| compound | symmetry | case | functional | result |
|---|---|---|---|---|
| L10 FeNi | P4/mmm | (110) surface, 10.5 Å film | PBEsol | work function 4.7 eV |
| Al1 La2 Si1 (100) | P21/m | 5.8 Å thick layer | LDA | density of states within about 0.2 eV of the Fermi level 1.330 states/eV per atom |
| MgY3Sc3Se8 | R-3m | neutral H interstitial, 30-atom cell, from the pure elements | MACE-MPA-0 (machine-learned potential) | defect formation energy 0.1 eV |
| Hf10Ge7 | P-31m | neutral Hf vacancy (site 2 of 3), 34-atom cell | HSE06 | density of states within about 0.4 eV of the Fermi level 0.457 states/eV per atom |